Calculated properties

1. (101)-oriented α-cristobalite SiO2 with 4.9 single surface silanol groups per square nanometer, etch step (*O)3Si(NH2) + HCl(g) → (*O)3SiCl + NH3(g) (HCl replacing NH2), 1.63 nm² cell: rev-vdW-DF2//r2SCAN+rVV10 (remark: r2SCAN+rVV10 missed its lab check on barriers; a higher saddle may lie on the way; the saddle covers only a later part of the step) E(TS) − E(adsorbed reactants) 0.77 eV